an O vacancy with 2 N in place of 2 O beside it near the interface of amorphous ZrO2 on amorphous Al2O3, 0.1 Å into the amorphous Al2O3 from interface 1
functional: r²SCAN
remark: one site in one model; involves a charge at which two N have bonded as N2 or its anion; a nearby site is lower; a lower state of another sort isn't counted; includes a wider rearrangement of the stack; an unsure charge correction; the same calculation in HSE06 missed its lab check
transition level above valence band of amorphous ZrO2 (+6/+4): 1.38 eV